Simulation summary

Crystal, Space group, Case, Method, Isotropic hyperfine parameter a for ¹¹B [MHz], A_dip(¹¹B) (A∥ = A_iso + 2A_dip) [MHz], Boron-11 quadrupole coupling constant (QCC) [MHz], Voronoi spin population of the atom [electrons]
BN, F-43m, "Ni on B's site, charge 0, spin 3/2, about Td symmetry, nucleus: B with 4 N at 1.56 to 1.57 Å, 4.44 Å from the atom with the most spin, mean of 12 alike", DD-PBE0 on HSE06 geometries, -0.22, 0.30, -0.08, -0.001